LAK predicts that MnSn2 (I4/mcm) (-2.25% biaxial strain in the (100) plane, other dimensions held) has a density of states within about 0.2 eV of the Fermi level of 0.400 states/eV per atom, a spin polarisation near the Fermi level of -14.36 % and a largest spin moment on one atom of 2.881 μB. In the lab, unstrained MnSn2 (tetragonal, I4/mcm) shows an ordered moment of 2.33 μB (for Mn, 4.2 K).

rVV10 predicts that HgPtSi (F4̄3m) has a density of states within about 0.2 eV of the Fermi level of 0.472 states/eV per atom and a mean Fermi velocity of 8.326 10⁵ m/s.